Simulation summary

| Formula | Space group | System | Functional | Remark | Result |
|---|---|---|---|---|---|
| C1 O1 S1 | R3m, rhombohedral | - | rev-vdW-DF2 | - | average volume per atom 21 Å³/atom |
| Cl12 Ni1 Ta2 | P-1, triclinic | under uniaxial strain of -3.6% in the [100] direction, other dimensions fixed | r2SCAN+rVV10 | - | ⟨dNN⟩ 2.326 Å; minimum first-shell distance around Ta 2.258 Å; longest Ta bond length in the first coordination shell 2.459 Å |
| Cu1 O6 V2 | P-1, triclinic | (001) plane strained biaxially by -0.8% | DFT-r2SCAN | - | net magnetization 0.1 μ_B/atom |
| Nb1 O6 Sr2 Ti1 | Fm-3m, cubic | - | DFT-r2SCAN | - | density 5.437 g/cm^3; ⟨dNN⟩ 2.147 Å; unit-cell edge length a 7.954 Å; average distance from the Ti site to its 6 nearest neighbors 1.977 Å |
| Al1 Ga2 N2 P1 | Imm2, orthorhombic | - | DFT-HSE06 | doubtful: it includes the strain energy of another functional's geometry | E_f -0.6 eV per atom |
| ordered Zn0.6Cd0.4S0.4Te0.6 | Cm, monoclinic | - | DFT-r2SCAN | - | E_f -0.7 eV per atom |
| Ni1 Y8 | P-62m, hexagonal | - | MGGAC | - | density of electronic states g(E) within roughly 0.2 eV on either side of the Fermi level 1.233 states/eV per atom |
| RuNi2Pt2Pd | I-4m2 | - | DFT-HSE06 | - | calculated E_gap 0.0 eV |